Computed values

| Crystal | Space group | Case | Theory | Remark | ⁹¹Zr anisotropic hyperfine coupling constant b (A∥ = a + 2b) [MHz] |
|---|---|---|---|---|---|
| HfZrO₄ | #7 | pair made of an interstitial H atom and an interstitial H atom (Hᵢ–Hᵢ), polar orthorhombic phase, Hf and Zr in alternate (001) planes, charge -1, spin 1/2, about C1 symmetry, nucleus: Zr with 1 H at 2.10 Å and 7 O at 2.10 to 2.37 Å, with the most spin | PBEsol on HSE06 geometries | hardly checked against measurements for such a metal; this charge is never the stable one; the orbital term is left out, and may be large; the isotropic part lacks core polarization | -8.27 |
| monoclinic ZrO₂ | - | La-on-Zr substitution (La_Zr), charge +1, spin 1, about C1 symmetry, nucleus: Zr with 7 O at 2.03 to 2.45 Å, 2.06 Å from the atom with the most spin | PBEsol on HSE06 geometries | a lower, rearranged state exists; the isotropic part lacks core polarization | 0.32 |